Computed values

Task: estimate the r2SCAN result for rhombohedral Mg₅VO₆ (space group R3̄m, No. 166).
Answer: theoretical density 3.94 g/cm^3, energy above the lowest-energy combination of other phases 60 meV atom⁻¹ and cohesive energy per atom 5.32 eV per atom

Q: What does r2SCAN give for orthorhombic YNbF₆ (space group Imm2, No. 44)?
A: The theoretical density is 4.17 g/cm^3, the energy above the lowest-energy combination of other phases is 97 meV atom⁻¹ and the cohesive energy per atom is 5.68 eV per atom.

Q: What does r2SCAN give for orthorhombic Mn₃B₂N (space group Cmmm, No. 65)?
A: The theoretical density is 6.29 g/cm^3, the energy above the lowest-energy combination of other phases is 149 meV atom⁻¹, the cohesive energy per atom is 4.94 eV per atom and the DOS at the Fermi level is 0.31 per eV per atom.

Task: estimate the r²SCAN+rVV10 result for Ir2AsO5 (space group P21/c).
Answer: theoretical density 9.58 g/cm^3, energy above the lowest-energy combination of other phases 87 meV atom⁻¹, cohesive energy per atom 5.03 eV per atom and DOS at the Fermi level 0.41 per eV per atom

Q: What does r²SCAN+rVV10 give for orthorhombic TiGeMoS₄ (space group Pbcm, No. 57)?
A: The theoretical density is 4.52 g/cm^3, the energy above the lowest-energy combination of other phases is 145 meV atom⁻¹ and the cohesive energy per atom is 4.83 eV per atom.

Q: What does r2SCAN give for rhombohedral barium orthoborate (Ba₃(BO₃)₂) (space group R3̄c, No. 167)?
A: The theoretical density is 4.98 g/cm^3, the energy above the lowest-energy combination of other phases is 7 meV atom⁻¹ and the cohesive energy per atom is 6.25 eV per atom.

Q: What does r2SCAN give for monoclinic Co₄NiIr₅ (space group P2/m, No. 10)?
A: The theoretical density is 16.32 g/cm^3, the cohesive energy per atom is 5.88 eV per atom and the DOS at the Fermi level is 0.795 per eV per atom.

Q: What does r²SCAN+rVV10 give for FeTe2 (space group C2/m)?
A: The theoretical density is 7.13 g/cm^3, the energy above the lowest-energy combination of other phases is 70 meV atom⁻¹, the cohesive energy per atom is 3.34 eV per atom and the DOS at the Fermi level is 0.60 per eV per atom.
Experimentally, FeTe2 (Pnnm) has a density of 8.094 g/cm³ (300 K) and a cohesive energy of 3.02 eV per atom (atomization enthalpy at 298 K, from formation enthalpy).

Q: What does r²SCAN+rVV10 give for trigonal GaHfSbO₆ (space group P321, No. 150)?
A: The theoretical density is 7.81 g/cm^3, the energy above the lowest-energy combination of other phases is 52 meV atom⁻¹ and the cohesive energy per atom is 5.77 eV per atom.

Q: What does r²SCAN+U give for orthorhombic Li₂CrO₃ (space group Fddd, No. 70)?
A: The theoretical density is 3.78 g/cm^3 and the energy above the lowest-energy combination of other phases is 18 meV atom⁻¹.

Q: What does r2SCAN give for Hf4CoC2 (space group Cmcm)?
A: The theoretical density is 12.59 g/cm^3, the energy above the lowest-energy combination of other phases is 79 meV atom⁻¹, the cohesive energy per atom is 7.19 eV per atom and the DOS at the Fermi level is 0.35 per eV per atom.

Q: What does r²SCAN+rVV10 give for tetragonal Be₄SnS₄ (space group I4₁md, No. 109)?
A: The theoretical density is 3.25 g/cm^3, the energy above the lowest-energy combination of other phases is 260 meV atom⁻¹, the cohesive energy per atom is 4.32 eV per atom and the DOS at the Fermi level is 0.10 per eV per atom.

Q: What does r2SCAN give for orthorhombic MnFe₂ (space group Cmcm, No. 63)?
A: The theoretical density is 7.05 g/cm^3, the energy above the lowest-energy combination of other phases is 161 meV atom⁻¹, the cohesive energy per atom is 4.03 eV per atom and the DOS at the Fermi level is 0.61 per eV per atom.

Q: What does r2SCAN give for TaMoMn4Al2 (space group P4/mmm)?
A: The theoretical density is 7.84 g/cm^3, the energy above the lowest-energy combination of other phases is 51 meV atom⁻¹, the cohesive energy per atom is 4.39 eV per atom and the DOS at the Fermi level is 0.60 per eV per atom.

Task: estimate the r²SCAN+rVV10 result for orthorhombic Cu₂MnHfS₄ (space group Pmn2₁, No. 31).
Answer: theoretical density 5.49 g/cm^3 and cohesive energy per atom 4.87 eV per atom

Task: estimate the r²SCAN+U result for rhombohedral Ba₃LaMo₃O₁₂ (space group R3c, No. 161).
Answer: theoretical density 4.46 g/cm^3 and energy above the lowest-energy combination of other phases 185 meV atom⁻¹